crystal & system & functional & remark & Mg 2p3/2 core-level shift with respect to the substrate line [eV] & initial-state contribution to the substrate-referenced magnesium 2p3/2 binding-energy shift [eV] & relaxation contribution to the Mg 2p3/2 chemical shift with respect to the substrate peak [eV] \\
\hline
bare MgO(100) surface & surface Mg atom (bonded to 5 O, and to C of the adsorbate; level with the adsorbate-free surface's top heavy atom) beside intact adsorbed hexafluoroacetylacetone (enol), at a coverage of 0.71/nm² & r²SCAN ΔSCF on r²SCAN+rVV10 geometries & its lab check passed, but had no case like this; at best metastable, as a reacted form is lower; a bond of the surface opens & 0.53 & 0.49 & 0.04 \\